First-principles data

Task: estimate the r2SCAN+rVV10 result for AgInI2 [I4/mcm].
Answer: shear modulus 9 GPa and Young's modulus 25 GPa

Q: What does r²SCAN give for Rb2ZrTi2O7 [P2_1/m, monoclinic]?
A: The shear modulus is 36 GPa and the Young's modulus is 94 GPa.

Task: estimate the r²SCAN result for alpha-Ga4GeO8 [C2/m, monoclinic].
Answer: shear modulus 82 GPa and Young's modulus 214 GPa

Q: What does r²SCAN give for Cs4Ta7Se14 [P-6, hexagonal]?
A: The shear modulus is 22 GPa and the Young's modulus is 57 GPa.

Task: estimate the r2SCAN+rVV10 result for InGa3S6 [Pc, monoclinic].
Answer: shear modulus 23 GPa and Young's modulus 57 GPa

Task: estimate the r2SCAN+U result for FeGa3O6 [P2_1/m, monoclinic].
Answer: shear modulus 71 GPa and Young's modulus 187 GPa

Task: estimate the r²SCAN result for Ca4Lu2O7 [P-1].
Answer: shear modulus 70 GPa and Young's modulus 174 GPa

Q: What does r2SCAN+rVV10 give for La3AlC3 [Pmma]?
A: The shear modulus is 34 GPa and the Young's modulus is 86 GPa.

Q: What does r²SCAN give for BaCoSi3O9 [P-6c2, hexagonal]?
A: The shear modulus is 65 GPa and the Young's modulus is 168 GPa.

Task: estimate the r²SCAN result for BaSrCaH4Cl2 [P4/nmm, tetragonal].
Answer: shear modulus 25 GPa and Young's modulus 62 GPa

Task: estimate the GGA-PBEsol result for CuZr4Sn3Te4 [P-42m, tetragonal].
Answer: shear modulus 60 GPa and Young's modulus 148 GPa

Task: estimate the r²SCAN result for HfZr3O8 [P-4m2, tetragonal].
Answer: shear modulus 41 GPa and Young's modulus 116 GPa

Q: What does r2SCAN+rVV10 give for Sm5Ag2Sb [I4/mcm, tetragonal]?
A: The shear modulus is 22 GPa and the Young's modulus is 58 GPa.

Q: What does r²SCAN give for La11AgAl6B60 [Pmm2]?
A: The shear modulus is 110 GPa and the Young's modulus is 265 GPa.

Experiment gives ZrO2 (P21/c) a shear modulus of 97 GPa (monoclinic, polycrystal, extrapolated to zero porosity) and a Young's modulus of 250 GPa (monoclinic).
Q: What does r²SCAN give for monoclinic ZrO2 [P21/c]?
A: The shear modulus is 92 GPa and the Young's modulus is 236 GPa.

Q: What does r2SCAN+rVV10 give for Cs3Ga6Ge7As4 [F-43m]?
A: The shear modulus is 40 GPa and the Young's modulus is 95 GPa.

Task: estimate the r2SCAN+U result for Zn2Mn3O8 [R-3m].
Answer: shear modulus 58 GPa and Young's modulus 155 GPa

Task: estimate the r²SCAN result for Ca4SiS2 [Cmcm, orthorhombic].
Answer: shear modulus 28 GPa and Young's modulus 69 GPa

Task: estimate the r2SCAN+rVV10 result for NiPd7In2Al2 [Pm, monoclinic].
Answer: shear modulus 49 GPa and Young's modulus 133 GPa

Q: What does r2SCAN+U give for NiMnSi2O6 [P2_1/c, monoclinic]?
A: The shear modulus is 62 GPa and the Young's modulus is 159 GPa.

Task: estimate the r²SCAN result for Ho2ScRu2Si3 [Amm2, orthorhombic].
Answer: shear modulus 73 GPa and Young's modulus 183 GPa

Q: What does r2SCAN+rVV10 give for (H3O)2(N2O4)(NO3)2 [P-1]?
A: The shear modulus is 6 GPa and the Young's modulus is 16 GPa.

Q: What does r²SCAN give for alpha-PdBi2?
A: The shear modulus is 20 GPa and the Young's modulus is 54 GPa.

As measured, TiO2 (phase not stated) has a shear modulus of 111 GPa. As measured, TiO2 (tetragonal) has a Young's modulus of 280 GPa.
Q: What does r2SCAN+U+rVV10 give for TiO2-B?
A: The shear modulus is 67 GPa and the Young's modulus is 181 GPa.